Computed values

Calculations on B₃As₂N (space group Cmc2₁) with DFT (PBEsol) yield a N–neighbour distance averaged over the 4 closest atoms of 1.619 Å. With DFT (PBEsol), we obtain for Ga₂In₆As₇N (space group Pm) a N–neighbour distance averaged over the 4 closest atoms of 2.188 Å and an As–neighbour distance averaged over the 4 closest atoms of 2.592 Å. With DFT (PBE), we obtain for GaIn₅As₄N₂ (space group P1) a N–neighbour distance averaged over the 4 closest atoms of 2.207 Å. Calculations on In2Ga2As3N (space group Fmm2) with DFT (PBEsol) yield a N–neighbour distance averaged over the 4 closest atoms of 2.099 Å.